Computed values

the aqueous-phase redox equilibrium [VOF(OH)(H2O)3]⁺ + e⁻ ⇌ [VOF(OH)(H2O)3]⁰ was studied in ωB97M-V/SMD//B3LYP-D4 with 12 explicit outer waters (remark: the method's mean absolute error on like measurements is 0.19 V; a structure keeps a stray imaginary mode), where its E° vs SHE equals 1.15 V.

a free-standing (101) film of 5 cation layers cut from tetragonal (P42/nmc) Hf0.5Zr0.5O2 (indexed on a 3.6 × 3.6 × 5.2 Å cell, Hf and Zr in alternate planes, with 3 H2O taken up on each face per 45 Å² cell) was studied in r2SCAN on r2SCAN+rVV10 geometries (remark: not checked against measurements; it may have no barrier to the lower form; sensitive to the arrangement of H; only metastable), where its magnitude of the vacuum potential step across the slab equals 0.07 eV.

The band of the bend of OH bonded to Ga and In (the 3rd highest in wavenumber of 4 such; 2 modes per cell) at the reacting site before the step O-H* + O-AlCl2* → (O)2AlCl* + HCl (earlier: AlCl3 monomer binds at O-H and loses Cl as HCl) on a-InGaZnO4 surface at a coverage of 6.9 OH/nm² (computational cell 1.2 nm² in area) was studied in r2SCAN+rVV10 (remark: one small patch, and a learned potential made the glass; other bonds also changed, which the equation doesn't show), where its contrib. of named motion to band equals 75 %.

monoclinic (P21/c) HfO2 with La on 12.5% of the cation sites and compensating vacancies on 3.12% of the O sites (clamped to the polar phase's (001) plane at +2% biaxial strain, in its own lowest orientation, one quasi-random Hf28La4O62 cell) was studied in DFT-PBEsol (remark: not checked against measurements; the polar phase is strongly distorted), where its relative energy with respect to the ferroelectric Pca2_1 film equals -41.7 meV per formula unit.